{"formula": "HgMoTe2", "sg": "P-6m2", "xc": "HSE06", "calculated band gap [eV]": 1.46}
{"formula": "IrPS", "sg": "Pca21", "xc": "HSE06", "calculated band gap [eV]": 2.56}